Calculated properties

crystal, symmetry, functional, E_f [eV/atom]
Hf2AlN, Immm, PBEsol, -0.8